{"formula": "GaFe8", "sg": "I4/mmm, #139", "xc": "r2SCAN meta-GGA", "elongation of the Wulff polyhedron": 1.008, "Wulff shape flatness": 1, "weighted surface energy of the Wulff shape [J m⁻²]": 2.27, "formation energy of a 5-nanometer particle [eV atom⁻¹]": 0.168, "ECS sphericity": 0.97}
{"formula": "ordered Cd0.25Zn0.75Se", "sg": "P-43m, #215", "xc": "G0W0 from r²SCAN (with r²SCAN's spin-orbit coupling added)", "calculated lowest direct energy gap at the G0W0 level including spin–orbit interaction [eV]": 2.30, "calculated energy difference between the lowest direct and fundamental quasiparticle gaps (G₀W₀ including spin–orbit coupling) [eV]": 0.00}